{"formula": "dissociation of adsorbed cyclo[CH(O)CHCHCHCH] into adsorbed Cp and O on Ir(100)", "xc": "rev-vdW-DF2", "remark": "this method missed its lab check", "activation barrier relative to the adsorbed reactant [eV]": 0.61}
{"formula": "wurtzite ZnO with Ca on 25% of the cation sites", "case": "(0001) film at -1% biaxial strain, one quasi-random Zn36Ca12O48 cell, uniform polarization reversal through the layered hexagonal structure", "xc": "r²SCAN", "remark": "not checked against measurements", "energy of the polarization-reversed state with respect to the starting state, for a fixed dopant arrangement [meV per formula unit]": 5.5, "Ps along c (ΔP/2) [μC cm⁻²]": 75.6}
{"formula": "4H-SiC", "sg": "No. 186", "case": "B_Si–Be_Si center, 4H polytype, charge 0, spin 1/2, on the hexagonal site of Si and the hexagonal site of Si, about C1 symmetry", "xc": "DD-PBE0 on HSE06 geometries", "remark": "the cell is far too small for this state", "total boron spin population [electrons]": 0.00, "total beryllium spin population [electrons]": 0.02, "total carbon spin population [electrons]": 0.94, "total silicon spin population [electrons]": 0.04}
{"formula": "the reaction Ru(cymene)(tmm)* → Ru(cyclo[C(C(CH3)2)CHCHC(CH3)CHCH])(tmm)* + H* on Ru(0001) precovered with 5.0 O per nm²", "case": "1.59 nm² cell, cymene: p-cymene, tmm: trimethylenemethane", "xc": "optB88-vdW//rev-vdW-DF2", "remark": "the same calculation in rev-vdW-DF2 missed its lab check on clean surfaces' barriers", "activation barrier relative to the adsorbed reactant [eV]": 0.78, "ΔETS relative to the clean surface (gas-phase reference for both) [eV]": 0.59}
{"formula": "Ge dangling bond back-bonded to two Ge and one O near the Al2O3/Ge(001) interface", "case": "0.3 Å into the Ge from interface 2, the lower (001) face of Ge against Al2O3, total charge 0, reaction: Ge-H → H in one of that atom's back bonds", "xc": "HSE06", "remark": "one path at one site in one model; the bonds that change differ from those named; the products have a lower arrangement; not checked against measurements", "activation energy of the reverse reaction [eV]": 0.34, "reaction energy ΔEr (EFS − EIS) [eV]": 0.74}
{"formula": "antiparallel bilayer of CdI2-type ZnCl2 on PtS2 with its upper layer shifted 5/6 of the cell's long diagonal from AbC CbA stacking", "case": "sites lettered from the bottom, anions in capitals, strained to a common lattice, AbC AcB is at 1/3", "xc": "r²SCAN+rVV10", "remark": "not checked against measurements", "stacking energy with respect to AbC AcB [meV per unit cell]": 35.84, "interlayer distance between facing atomic planes [Å]": 3.454, "electrostatic potential jump from the vacuum below to the vacuum above [mV]": 90.5}
{"formula": "an extra Ni atom in amorphous Ta3N5", "case": "charge 0, mean over cells", "xc": "r²SCAN", "remark": "a learned potential made the glass; an electronic state is unsure", "Bader charge on the nickel (Ni) atom at the migration transition state [e]": 0.41, "net spin moment at the migration saddle point [μ_B]": 0.0, "shortest interatomic distance to Ni at the migration transition state [Å]": 1.88, "transition-state strain energy of the glass matrix for migration [eV]": 0.98}
{"formula": "a Si dangling bond (backed by two Si and one Ge) near the interface of HfO2/SiO2 on Si0.75Ge0.25(001) strained to Si", "case": "0.4 Å into the Si0.75Ge0.25 from interface 1, the upper (001) face of Si0.75Ge0.25 against SiO2, total charge 0, reaction: Si-H + H′2 → Si-H′ + HH′", "xc": "r²SCAN+rVV10", "remark": "one path at one site in one model; more than one step, with one saddle converged; the same calculation in HSE06 missed its lab check", "barrier for the forward reaction [eV]": 2.73, "activation energy of the reverse reaction [eV]": 2.39}
{"formula": "homogeneous gas-phase silylation step ReCl5 + SiH4 → Re(SiH3)Cl4 + HCl", "xc": "transition-state theory with Eckart tunneling on CCSD(T)//ωB97X-D3(BJ)", "remark": "not checked against measurements; strong spin-orbit coupling is left out; its basis overbinds saddles with such heavy atoms, so the barrier is probably too low", "log₁₀[k∞(100 °C)/(cm³ molec⁻¹ s⁻¹)]": -25.8, "log₁₀[k∞(200 °C)/(cm³ molec⁻¹ s⁻¹)]": -23.0, "log₁₀[k∞(300 °C)/(cm³ molec⁻¹ s⁻¹)]": -21.1, "log₁₀[k∞(400 °C)/(cm³ molec⁻¹ s⁻¹)]": -19.8}
{"formula": "H2* dissociation to 2 H* on CH2CHCH2/Rh(211) at a coverage of 2.8 CH2CHCH2/nm²", "case": "1.07 nm² cell", "xc": "harmonic transition-state theory on rev-vdW-DF2", "remark": "this method missed its lab check on clean surfaces' barriers; an adsorbed state may be short-lived; it may split as it lands; the barrier may be too high, as the path starts above the reactants' lowest state", "log10 kf(200 °C) in s⁻¹": 10.8, "log10 kf(300 °C) in s⁻¹": 11.3, "log10 kf(400 °C) in s⁻¹": 11.6}
{"formula": "Ni", "sg": "Fm-3m", "case": "in tension along [211], other stresses relaxed", "xc": "PBEsol", "true stress in tension at 1% strain [GPa]": 2.92, "true stress in tension at 2.5% strain [GPa]": 6.94, "true stress in tension at 5% strain [GPa]": 12.7, "true stress in tension at 7.5% strain [GPa]": 17.3}
{"formula": "OH-terminated α-cristobalite SiO2(101) with 4.9 single Si-OH groups per nm²", "case": "band of the C-C stretch of CH3 bonded to C (mixed with the symmetric N-C stretch of CH2 bonded to C and N; rock of CH3 bonded to C; the 2nd highest in wavenumber of 3 such; one mode per cell) at the reacting site after the step O-H* + SiMe3(NEt2) → O-SiMe2(NEt2)* + CH4, 1.6 nm² cell", "xc": "r²SCAN+rVV10", "remark": "not checked against measurements; the product may have lower forms", "absolute IR intensity A per cell (E-field perpendicular to the surface) [km/mol]": 6.0}
{"formula": "amorphous indium gallium zinc oxide with an atomic ratio of In:Ga:Zn = 4:2:3", "case": "In atom (bonded to 4 O; 3.45 Å from the defect) at an O vacancy (charge +2; the missing O was bonded to 2 In, 1 Ga and 1 Zn; nearest metals In at 2.1 Å, Zn at 2.3 Å, Ga at 2.5 Å, In at 2.7 Å and In at 3.4 Å)", "xc": "HSE06 on r²SCAN geometries", "remark": "such values missed their lab check, which had only other elements; a learned potential made the glass", "¹¹⁵In quadrupolar coupling constant C_Q [MHz]": -124}
{"formula": "monoclinic HfO2", "case": "Ta_Hf–N_i center, charge -3, spin 1/2, about C1 symmetry, nucleus: Hf with 7 O at 2.04 to 2.65 Å and 1 N at 2.14 Å, 3.02 Å from the atom with the most spin", "xc": "r²SCAN on HSE06 geometries", "remark": "hardly checked against measurements for such a metal; the isotropic part lacks core polarization", "¹⁷⁷Hf Fermi contact hyperfine interaction [MHz]": -16.4, "¹⁷⁷Hf anisotropic hyperfine parameter b (A∥ = a + 2b) [MHz]": -1.13}
{"formula": "HfZrO4", "sg": "No. 7", "case": "point defect Y_Hf, polar orthorhombic phase, Hf and Zr in alternate (001) planes, charge +1, spin 1, about C1 symmetry, nucleus: O with 2 Zr at 2.06 to 2.36 Å, 1 Hf at 2.17 Å and 1 O at 2.29 Å, 2.8 Å from the atom with the most spin", "xc": "r²SCAN on HSE06 geometries", "remark": "a lower, rearranged state exists; the defect's images may have set the spin's place; in a test radical the isotropic part was over 25% off the all-electron value", "¹⁷O hyperfine coupling (Axx + Ayy + Azz)/3 [MHz]": -32.2, "anisotropic ¹⁷O hyperfine coupling constant b (A∥ = a + 2b) [MHz]": -31.8}
{"formula": "GB diffusion of O in the Σ5 (210)[001] symmetric tilt GB of fcc Cu", "xc": "r²SCAN", "remark": "this method missed its lab check", "activation energy for migration of interstitial O along [001] [eV]": 0.34, "activation energy for migration of interstitial O along [1-20] [eV]": 0.67}
{"formula": "nitrogen outdiffusion at silicon-terminated tetragonal WSi2(112)", "case": "the most weakly bound atom of an adsorbed layer of 4.8 N atoms/nm² (4 per cell), with the others left on the surface, from its most stable site 2.15 to 4.3 Å deep to that up to 2.15 Å deep", "xc": "BEEF-vdW + harmonic transition-state theory on rescaled rev-vdW-DF2 geometries and vibrations", "remark": "not checked against measurements", "log₁₀ rate constant (s⁻¹) at 200 °C": 6.9, "log₁₀ rate constant (s⁻¹) at 300 °C": 8.0, "log₁₀ rate constant (s⁻¹) at 400 °C": 8.8}
{"formula": "monoclinic ZrO2", "sg": "No. 14", "case": "point defect Se_O, charge +1, spin 1/2, on the O site with 3 Zr at a mean 2.09 Å, about C1 symmetry", "xc": "PBEsol on HSE06 geometries", "remark": "this charge is never the stable one", "total oxygen spin population [electrons]": 0.46, "total selenium spin population [electrons]": 0.47, "total zirconium spin population [electrons]": 0.07}
{"formula": "amorphous indium gallium zinc oxide with an atomic ratio of In:Ga:Zn = 3:1:1", "case": "O atom (bonded to 1 In and 2 Ga; 2.55 Å from the defect) at an O vacancy with one H 3.6 Å away (charge -1; as H on metal; the missing O was bonded to 3 In; the metals nearest to the vacant site are Ga at 1.7 Å, In at 1.7 Å, In at 2.3 Å, In at 3.1 Å and In at 3.1 Å)", "xc": "HSE06 on r²SCAN geometries", "remark": "such values missed their lab check; a learned potential made the glass; it may ionize in a larger cell; metals trap two of the electrons, and in HSE06 such forms are almost never as stable as charge +1", "nuclear quadrupole coupling constant C_Q of ¹⁷O [MHz]": 5.12}
{"formula": "beta-Ga2O3", "case": "point defect Mo_Ga, on the Ga site with 4 O neighbours at a mean 1.84 Å, net spin 0 μB at charge +3 and 1 μB at charge +2, in a metastable form at charge +2", "xc": "HSE06", "remark": "the host also self-traps holes; such barriers missed their lab check, and real ones can be far lower", "classical barrier to hole trapping by the defect in charge state +2, from configuration-coordinate curves [eV]": 0.06, "Marcus-theory energy barrier to hole capture, initial charge +2 [eV]": 0.05}
{"formula": "β-Si3N4(0001) surface with 6.0 NH2/nm² and 6.0 NH/nm²", "case": "reaction N-Zr(NH2)2(NMe2)* + NH3 → N-Zr(NH2)3* + HNMe2 (co-reactant's ligand exchange; following N-H* + Zr(NMe2)4 → N-Zr(NMe2)3* + HNMe2 and then N-Zr(NMe2)3* + NH3 → N-Zr(NH2)(NMe2)2* + HNMe2 and then N-Zr(NH2)(NMe2)2* + NH3 → N-Zr(NH2)2(NMe2)* + HNMe2; the grafted Zr is bonded to one N, one NH and one NH2 of the surface), 1.50 nm² cell", "xc": "HSE06-D3(BJ)//r²SCAN+rVV10", "remark": "not checked against measurements", "net energy change from isolated reactants to isolated products [eV]": 0.23, "reaction energy at the best site found, after byproduct desorption and relative to the separated reactants [eV]": 0.17, "relative energy of the adsorbed product state before desorption (separated reactants = 0) [eV]": -0.19, "gaseous product desorption energy [eV]": 0.43}
{"formula": "CoSi", "sg": "No. 198", "case": "freestanding 3.07 nm (100) film, 56 atomic layers, both faces Co/Si-terminated and cut 1.32 Å above the next Co/Si layer", "xc": "r²SCAN", "remark": "magnetic here, unlike the bulk, perhaps spuriously; functionals differ widely on its moments", "largest local magnetic moment on any atom [μ_B]": 1.30, "lowest site magnetic moment (largest moment taken as positive) [μ_B]": -0.10, "sum of local magnetic moments per 56-atom cell [μ_B]": 5.44}
{"formula": "gas-phase dissociative electron attachment e⁻ + PtHMe(cod) → PtMe(cod)⁻ (rearranged) + H", "case": "cod: 1,5-cyclooctadiene", "xc": "r²SCAN-D4//ωB97X-D3(BJ)", "remark": "not checked against measurements", "thermodynamic energy threshold E_thr at 0 K [eV]": 2.35}
{"formula": "4-atom Pd nanocluster on a single-layer 1T-PtSe2 nanosheet", "case": "lowest form found, unreacted with the surface", "xc": "r²SCAN+rVV10", "remark": "this method missed its lab check; rests on an intact structure that is metastable against reacting with the surface", "detachment energy of one atom to an isolated adatom [eV]": 0.51, "E_2 + E_2 − EN (adsorbed clusters, N the total number of atoms) [eV]": 0.81}
{"formula": "amorphous Ga-Zn oxide (Ga:Zn = 1:5)", "case": "Zn atom (bonded to 4 O; 3.04 Å from the defect) at interstitial H (charge -1; as a hydroxyl; nearest metals Zn at 2.3 Å, Zn at 2.5 Å, Zn at 2.8 Å, Zn at 3.0 Å and Zn at 3.4 Å)", "xc": "HSE06 on r²SCAN geometries", "remark": "such values missed their lab check; a learned potential made the glass; metals trap two of the electrons, and in HSE06 such forms are almost never as stable as charge +1; includes a lasting rearrangement of the glass", "electric quadrupole interaction constant C_Q(⁶⁷Zn) [MHz]": 21.7}
{"formula": "reaction Si2Cl6* → 2 SiCl3* on Si-terminated PtSi(011) (axes b < a < c) precovered with 15.8 Si per nm²", "case": "1.58 nm² cell", "xc": "r²SCAN+rVV10//rev-vdW-DF2", "remark": "the same calculation in rev-vdW-DF2 missed its lab check on clean surfaces' barriers; the search may have missed a lower arrangement of the layer; DFT didn't follow the whole path; the clean surface's value is doubtful; it binds differently on the clean surface", "ΔETS relative to the clean surface (gas-phase reference for both) [eV]": 0.41}
{"formula": "adsorbed Rh(CH2CHCH2) on RhAl(110) (mixed Al/Rh termination, Cl precoverage 3.0 nm⁻²)", "case": "1.01 nm² cell", "xc": "rev-vdW-DF2", "remark": "the layer rearranges into a higher form than its reference, and a lower one may exist", "net Bader charge of the adsorbate [e]": -0.43, "work function shift upon adsorption [eV]": -0.65, "highest harmonic vibrational frequency of the adsorbate [cm⁻¹]": 3123}
{"formula": "amorphous oxide of Ga and Zn in the atomic ratio 5:1", "case": "O atom (neighbours Ga at 1.89 Å (which has 6 O), Ga at 1.89 Å (4 O), Ga at 1.94 Å (4 O)), defect-free, quenched sample 6, 1 eV broadening, energy scale calibrated to ZnO's measured peak", "xc": "LAK with a full core hole on r²SCAN geometries", "remark": "not checked against measurements; a learned potential made the glass", "O K-edge XANES peak height (absolute cross section, peak 1 of 3) [Mb]": 0.99, "σ_peak (O K-edge, 2nd of 3 peaks) [Mb]": 0.68, "O K-edge XANES peak cross-section (peak 3 of 3) [Mb]": 0.45}
{"formula": "reaction AlH(CH3)2* + RuCl4* → AlH(CH3)2Cl* + RuCl3* on the Al/Ru-terminated RuAl(110) surface", "xc": "harmonic transition-state theory on optB88-vdW//rev-vdW-DF2", "remark": "the same calculation in rev-vdW-DF2 missed its lab check on barriers; close to its periodic image, so may depend on the cell's size; the barrier may be too low, as DFT didn't follow the whole path", "log10(kf/s⁻¹) at 200 °C, per site at unit coverages": 3.6, "log10(kf/s⁻¹) at 300 °C, per site at unit coverages": 5.2, "log10(kf/s⁻¹) at 400 °C, per site at unit coverages": 6.3, "log10 of the reverse reaction rate per site in s⁻¹ at unit coverages and 300 °C": 12.2}
{"formula": "pristine Ta(110)", "case": "surface Ta atom (bonded to H and 10 Ta, and to 2 B of the adsorbate; level with the adsorbate-free surface's top heavy atom; one of 2 alike) beside reacted B2H6 (split into 2 × BH2 (on Ta) and 2 × H (on Ta)), coverage 0.81 per nm²", "xc": "PBEsol ΔSCF on r²SCAN+rVV10 geometries", "remark": "its lab check passed, but had no case like this; other products may be lower", "Ta 4f7/2 core-level binding energy relative to EF (calibrated against one experimental peak) [eV]": 21.89, "EB(Ta 4f7/2) − EB(substrate Ta 4f7/2) [eV]": 0.32}
{"formula": "the reactant complex of the gas-phase protolysis HfI4 + HCOOH → Hf(HCOO)I3 + HI", "case": "singlet", "xc": "ωB97X-D3(BJ)", "separation of the hydrogen and iodine atoms between which the reaction forms a bond [Å]": 2.43, "H-I Mayer bond order (bond formed by the reaction)": 0.17}
{"formula": "reaction Pt(CH3)2(cod)* + O* → Pt(CH3)2* + cyclo[CH(O)CH2CH2CHCHCH2CH2CH]* on Pt(111)", "case": "cod: 1,5-cyclooctadiene", "xc": "r²SCAN+rVV10//rev-vdW-DF2", "remark": "this method puts whole depositions too far uphill", "reaction energy relative to isolated adsorbed species, without coadsorbate interactions [eV]": -0.24}